Calculated properties

crystal  symmetry  case  method  remark  calculated smallest direct gap [eV]
monoclinic C4H7I2NTe2  Cc  -  r2SCAN+SOC  -  2.068
rhombohedral K3AlF6  R-3  -  DSH  -  13.14
tetragonal Ag3CuTl4Te8  P-4  -  B1WC  doubtful: the run may have ended in a false, metastable or unconverged electronic or spin state  0.415
monoclinic ordered Cd0.25Hg0.25Zn0.5Te  Cm  +1% biaxial strain in the (001) plane, other dimensions held  optB86b-vdW  -  0.185
In5Br4I  C2/m  -  TASK  -  2.586
triclinic ZnTl3AsSe4  P1  -  PBE0  -  1.371
rhombohedral GaAsO3  R3m  -  PBEsol  -  3.340
rhombohedral ordered RuSi0.75Ge0.25  R3  -2.4% uniaxial strain along [1-100]  r2SCANh  doubtful  0.703